r²SCAN gives an O atom (bonded to 2 In and 1 Zn; 1.80 Å from the defect) at interstitial H (charge -1; as a hydroxyl; nearest metals Ga at 2.5 Å, Zn at 2.7 Å, In at 2.8 Å, In at 3.1 Å and In at 3.1 Å) in amorphous InGaZnO4 of low density (4.75 g/cm³) (remark: not checked against measurements; a learned potential made the glass; metals trap two of the electrons, and in HSE06 such forms are almost never as stable as charge +1; includes a lasting rearrangement of the glass; without the cell's charged background, about 0.2 eV higher per unit of positive charge; with the core hole its sign may differ) an initial-state O 1s binding-energy shift (relative to its element's mean in the defect-free film) of 0.08 eV and an initial-state O 1s binding-energy shift (relative to the same atom without the defect) of 0.59 eV.